Computed values

At the r²SCAN level, a neutral native Rh interstitial in trigonal Cl6KNiRh (P312, no. 149) (27-atom cell, from the pure elements) (remark: doubtful) shows a formation energy of 2.9 eV.
According to HSE, the (001) surface of Ca2MgS3 (Immm) (11.6 Å film) has a mean nearest-neighbour (NN) spacing of 2.669 Å, a geometric slab thickness excluding atomic radii of 9.578 Å and a min. internuclear distance of 2.578 Å.
According to r²SCAN, Y4TeSe2 (R-3m) has an electronic density of states near the Fermi level (within about 0.4 eV) of 0.571 states/eV per atom.
At the r²SCAN level, Sb substituting for S (6-fold site) in CsAgS3 (C2/c) (1 in 24) shows a cell parameter a of 6.165 Å, a lattice constant b of 13.45 Å, a c-axis length of 7.663 Å, an average bond length at the dopant site (2 nearest neighbors) of 2.431 Å and a per-atom volume change ΔV/V_0 of 2.126 %.
According to r2SCAN+SOC, a neutral Pd vacancy (next to 11 Pd and 1 Rh) in tetragonal Pd8Rh (I4/mmm, no. 139) (27-atom cell, Rh-rich) (remark: doubtful: it includes the strain energy of another functional's geometry) has a formation energy of 1.4 eV.
According to HISS, the (001) surface plane of monoclinic CoO4V (C2/m, no. 12) (5.9 Å film) (remark: doubtful) has an E_vac − E_VBM of 8.6 eV.
According to HISS, the (11-20) surface of Sc2PAs (R-3m) (7.5 Å film) (remark: doubtful) has a calculated band-gap energy of 0.3 eV.
At the HLE17 level, the (010) surface of PdTeSe (P21/m) (11.7 Å film) shows an electronic density of states near the Fermi level (within about 0.2 eV) of 0.510 states/eV per atom.
At the BEEF-vdW level, triclinic FeRuSc10 (P-1, no. 2) shows a volume per atom of 22 Å^3/atom.
At the GGA-PBEsol level, monoclinic O7Si2TiY (C2, no. 5) shows a calculated HOMO-LUMO energy gap ΔE_HL of 0.266 eV.
According to r²SCAN, a thin film exposing the (100) face of Co3W (about 8 Å thick ({0001} on the underlying hexagonal axes), with Cu for the outermost Co) has an E_vac − E_F of 5.1 eV.
According to optB88-vdW, the (110) surface plane of tetragonal Ca2MgSr2 (I4/mmm, no. 139) (5.9 Å film) (remark: doubtful: it includes the strain energy of another functional's geometry) has a surface energy σ of 0.5 J/m^2.
According to Stillinger-Weber (force field), monoclinic HgTe2Zn (Cm, no. 8) has a volume per atom of 31 Å^3/atom.
As measured, Ga0.8In0.2As (alloy, F-43m) has a band gap of 1.13 eV (film, 300 K, direct, epitaxial single crystal on (100) GaAs, n = 1e17 to 1e18 cm-3, electroreflectance). According to HSE, the (100) surface of InGa4As5 (I-4m2) (8.1 Å film) has a calculated direct band gap of 1.724 eV.
According to HSE, Ga on the Zn site in cubic AlY2Zn (Fm-3m, no. 225) (1 in 8) has an electronic density of states near the Fermi level (within about 0.4 eV) of 0.454 states/eV per atom.
At the vdW-DF-cx level, Pt on the Ge site in tetragonal Ge2Hf3 (P4/mbm, no. 127) (1 in 12) shows an electronic density of states near the Fermi level (within about 0.4 eV) of 0.712 states/eV per atom.
At the GGA-PBEsol level, tetragonal CaGa3Zn (I4mm, no. 107) shows a formation enthalpy of -0.4 eV per atom.
According to r2SCAN+SOC, Au substituting for Pt (site 1 of 3) in Na3Pt10Si5 (R32) (1 in 20) has an electronic density of states near the Fermi level (within about 0.4 eV) of 0.290 states/eV per atom.
At the PBEsol+D3(BJ) level, the (100) surface plane of orthorhombic Au2S4SnSr (I222, no. 23) (12.9 Å film) shows an E_vac − E_VBM of 5.4 eV.
According to GGA-PBEsol, the (100) surface of LaAuGaAl2 (Imm2) (4.3 Å film) has a surface energy σ of 1.3 J/m^2.
At the GGA-PBEsol level, hexagonal Al3CoSn2Zr3 (P-62m, no. 189) shows a volume per atom of 19 Å^3/atom.
According to PET-OMat-S (machine-learned potential), tetragonal Ga2HfZr2 (P4/mbm, no. 127) has a volume per atom of 20 Å^3/atom.
At the WC level, tetragonal CsKSe4Tl2 (I422, no. 97) shows a formation enthalpy of -0.6 eV per atom.
According to HSE12, orthorhombic Mn4Ni5Pd (Pmmm, no. 47) (remark: doubtful: it relaxed to a cell whose proportions differ from the given one's by over 8%) has a total magnetic moment per atom of 2.1 μB/atom.
According to HSE, the (10-10) surface of RhCo (P-3m1) (9.0 Å film) (remark: doubtful: the cells may be in different spin or electronic states, so their differences needn't come from the stated change) has a total magnetic moment per atom of 1.7 μB/atom.
According to PBEsol+D3(BJ), the (100) surface plane of monoclinic Ge2Sn (C2/m, no. 12) (18.9 Å film, hydrogen-capped) has an E_vac − E_F of 4.1 eV.
At the HSE level, a neutral Pt vacancy in rhombohedral Ga4Pd3Pt (R3, no. 146) (32-atom cell, from the pure elements) (remark: doubtful: it includes the strain energy of another functional's geometry) shows a formation energy of 2.2 eV.
At the GGA-PBEsol level, the (100) surface plane of tetragonal GeMn2SiY (I4mm, no. 107) (7.7 Å film) shows an E_vac − E_F of 4.2 eV.
At the GAM level, triclinic IrRu2Ti4 (P-1, no. 2) shows an electronic density of states near the Fermi level (within about 0.4 eV) of 0.648 states/eV per atom.
According to HSE, the (110) surface of Ta3MnRu2 (P4/mmm) (6.4 Å film) has an electronic density of states near the Fermi level (within about 0.2 eV) of 0.587 states/eV per atom.
Experimentally, B (β-B, R-3m) has a band gap of 1.5 eV. At the r2SCAN+D3(BJ) level, α-B (R-3m) shows a calculated band-gap energy of 1.6 eV.
At the GGA-PBEsol level, monoclinic Hg3Pb3S5Se (Cm, no. 8) shows a formation enthalpy of -0.3 eV per atom.